Simulation summary

1. α-Al$_2$O$_3$, F on the O site, charge +1, C2 symmetry: HSE06 at r2SCAN's lattice average distance between the defect F atom and 2 neighboring Al atoms 1.938 Å